Calculated properties

compound, space group, functional, remark, magnetic moment per atom [μ_B/atom]
ScGaO3, C2/m, HSEsol, -, 0.00
BaPt2Sn2, P4/nmm, DFT (r2SCAN), -, 0.00
Hg3TeS2, "C2, no. 5", r2SCAN+rVV10, -, 0.00
AgTe2, "Pa-3, no. 205", r2SCAN+rVV10, -, 0.00
Er7FeI12, "R-3, no. 148", DFT (r2SCAN), 4f moments left out; the magnetic order is undecided, 0.00
BaB2S4, Cc, r2SCAN+rVV10, -, 0.00
LiSnAs, "R-3m, no. 166", r2SCAN+rVV10, -, 0.00
tetragonal InTe, -, r2SCAN+rVV10, -, 0.00
C2Cl4F2, "C2/m, no. 12", r2SCAN+D4, -, 0.00
Zn2CoTeO6, "C2/c, no. 15", r2SCAN+U, -, 0.00
zinc-blende ZnSe, "F-43m, no. 216", hybrid DFT (HSE06), -, 0.00
KBaCd2V3O11, "P21/c, no. 14", r2SCAN+U, -, 0.00
ZnSbAs, R3m, r2SCAN+rVV10, -, 0.00
α-Cd3TeO6, -, hybrid DFT (HSE06), -, 0.00
BaSn3O4, P-62c, DFT (r2SCAN), -, 0.00
Dy2MgSi2, "P4/mbm, no. 127", DFT (r2SCAN), 4f moments left out, 0.00